Simulation summary

K2Zn3Te4 in Ibam, (123) surface
functional: r²SCAN+rVV10
E<sub>surf</sub>: 0.32 J/m2

(201) Ti<sub>5</sub>Si<sub>4</sub> surface in P4<sub>1</sub>2<sub>1</sub>2, no. 92
functional: r2SCAN meta-GGA
electron work function: 4.18 eV

YPt<sub>4</sub>Ge<sub>3</sub> in P4/mmm, no. 123
functional: GGA-PBEsol
formation energy per atom: -0.66 eV/atom

NbGaAl<sub>2</sub> in I4/mmm, no. 139
functional: r2SCAN meta-GGA
formation energy per atom: -0.46 eV/atom

NbOsSi<sub>2</sub> in Pbam, no. 55
functional: r2SCAN meta-GGA
calculated density: 9.73 g/cc
ΔE vs. competing phases: 56 meV atom⁻¹
cohesive energy per atom: 6.50 eV/atom
DOS at the Fermi level: 0.47 per eV per atom

(0001) Y<sub>2</sub>Cu<sub>2</sub>O<sub>2</sub>(OH)SeS surface in R-3m, no. 166
functional: r²SCAN+D4
E<sub>surf</sub>: 0.23 J/m2

Y3Zn in Pnma
functional: r2SCAN meta-GGA
site magnetic moment (max.): 0.13 Bohr magnetons
saturation magnetisation μ_0M_s: 0.10 T
abs(P(E<sub>F</sub>)): 62 %
energy change from FM to the most stable non-FM ordering: 19 meV per magnetic atom

Fe<sub>3</sub>GaB<sub>2</sub> in P6/mmm, no. 191
functional: r2SCAN meta-GGA
atomic volume: 10.7 Å3/atom

SrCaTb<sub>2</sub>Co<sub>2</sub>Ru<sub>2</sub>Si<sub>4</sub> in P222<sub>1</sub>, no. 17
functional: r2SCAN meta-GGA
formation energy per atom: -0.66 eV/atom

Ti<sub>4</sub>Co<sub>4</sub>SnSb<sub>3</sub> in P-43m, no. 215
functional: r2SCAN meta-GGA
remark: the magnetic order is undecided
site magnetic moment (max.): 0.16 Bohr magnetons
saturation magnetisation μ_0M_s: 0.03 T
abs(P(E<sub>F</sub>)): 20 %
energy change from FM to the most stable non-FM ordering: 0.5 meV per magnetic atom

wurtzite magnesium telluride, Sb dopant on a Te site
functional: r²SCAN+rVV10, against HSE06's band edges
donor energy level below the bottom of the conduction band: 2.77 eV
dopant acceptor level above the VBM: 1.15 eV
ionisation energy of the defect's deepest level with respect to the closer band edge: 1.15 eV

Bi2TiO5 in Cmc21, In on Ti's site
functional: r²SCAN, against HSE06's band edges
ionisation energy of the defect's deepest level with respect to the closer band edge: 0.52 eV
ionisation energy of the In acceptor (E<sub>A</sub> − E<sub>VBM</sub>): 0.52 eV

NdCoSi in P4/nmm
functional: r²SCAN+rVV10
calculated density: 6.83 g/cc
ΔE vs. competing phases: -58 meV atom⁻¹
DOS at the Fermi level: 0.32 per eV per atom

Li<sub>3</sub>NbSe<sub>4</sub> in Pmn2<sub>1</sub>, no. 31
functional: r²SCAN+rVV10
net magnetic moment μ: 0.00 μB per atom

Nb2Re in I4/mmm
functional: r2SCAN meta-GGA
net magnetic moment μ: 0.00 μB per atom

Ge<sub>4</sub>Se<sub>3</sub>S in P-1, no. 2
functional: r²SCAN+rVV10
B<sub>0</sub>: 29 GPa